First-principles data

Within DFT-r2SCAN, VCrB2 (vanadium chromium boride) (space group No. 38) (+0.75% biaxial strain in the (001) plane) is found to have a longest distance from Cr to its first shell of neighbours of 2.286 Å and a strain normal to the (001) plane of -0.339 %.
Within DFT-r2SCAN, CsCr5Se8 (cesium chromium selenide) (space group No. 12) (at 1 GPa) is found to have a longest distance from Cr to its first shell of neighbours of 2.653 Å and a change in volume of -1.864 %.
CrMoAs2 (space group Pmc21) (at 4 GPa) was studied in DFT-r2SCAN, where its longest distance from Cr to its first shell of neighbours equals 2.523 Å and its change in volume equals -2.174 %.
Within DFT-r2SCAN, intermetallic CrRhNi2 (space group No. 22) (+1.2% biaxial strain in the (001) plane) (remark: doubtful) is found to have a longest distance from Cr to its first shell of neighbours of 2.586 Å and a strain normal to the (001) plane of -1.212 %.